Simulation summary

Calculations on HfTiCSb [No. 187] with r2SCAN yield an avg. Bader charge (Hf) of 1.67 e, an avg. Bader charge (Ti) of 1.52 e, an avg. Bader charge (C) of -2.18 e and an avg. Bader charge (Sb) of -1.00 e.